{"compound": "D03 FeCo3", "method": "r2SCAN", "B_0 [GPa]": 204}
{"compound": "Al2GeSe", "space_group": "I-42d, #122", "method": "r2SCAN", "donor level depth E_C − E_D (hydrogenic model) [meV]": 43.8, "a_B* of a hydrogen-like donor [Å]": 13.5, "ε_static (point-charge screening)": 12.1}
{"compound": "CsNdHgTe3", "space_group": "Cmcm, #63", "method": "HSE06", "remark": "4f levels left out", "calculated bandgap energy [eV]": 1.7}
{"compound": "rhombohedral LaWN3", "method": "r2SCAN with spin-orbit coupling", "r2SCAN spin splitting at the valence band maximum [meV]": 0.000, "linear-in-k spin-splitting parameter of the valence band edge from r²SCAN [eV Å]": 0.05, "Rashba contribution to the spin texture at the valence band edge (r2SCAN) [%]": 0.00, "CB-edge spin splitting Δ_c from r2SCAN [meV]": 214, "ΔE_valley (VBM, r2SCAN) [meV]": 0.000}
{"compound": "Zr2Ni7", "space_group": "C2/m, #12", "system": "helium interstitial (He_i)", "method": "r2SCAN", "binding energy E_b of one inserted He atom [eV]": -3.38, "relaxation volume Ω_rel of an interstitial helium atom [Å^3]": 6.0, "ΔM_tot of the cell on adding one He atom [Bohr magnetons]": 0.00}
{"compound": "Na2AgGdBr6", "space_group": "C2, #5", "method": "r2SCAN+rVV10", "calculated bandgap energy [eV]": 2.4}
{"compound": "Ti4TaN4", "space_group": "I4/m", "system": "(001) surface", "method": "learned potential, on a structure that it relaxed and DFT didn't", "hydrogen adsorption energy predicted by a machine-learning interatomic potential on a structure optimised by the potential rather than by DFT [eV]": -0.52, "nitrogen adsorption energy predicted by a machine-learning interatomic potential on a structure optimised by the potential rather than by DFT [eV]": -2.93, "E_ads of N2 (MLIP energy and geometry, no DFT relaxation) [eV]": -1.20}
{"compound": "Dy6MoO12", "space_group": "R-3", "method": "HSE06", "remark": "4f levels left out", "calculated smallest valence-to-conduction band separation at the same k-point [eV]": 3.58, "calculated E_gap with SO coupling [eV]": 3.50}
{"compound": "BaPb2(CO3)2F2", "space_group": "R-3m, #166", "method": "the RPA on parting layers (on PBEsol's orbitals, with r2SCAN+rVV10's spacing and relaxation)", "RPA exfoliation energy [meV Å⁻²]": 24.6}
{"compound": "BaW2O6", "space_group": "Cmcm, #63", "method": "HSEsol", "E_f [eV per atom]": -2.4}
{"compound": "KNa2GdI6", "space_group": "R3, #146", "method": "HSE06", "calculated bandgap energy [eV]": 4.2}
{"compound": "Fe3Co4Al", "space_group": "Im-3m, #229", "method": "r2SCAN", "density [g/cc]": 7.83, "decomposition energy (negative if stable) [meV per atom]": 14, "cohesive energy of the solid [eV per atom]": 4.85, "total DOS at the Fermi energy [per eV per atom]": 0.20}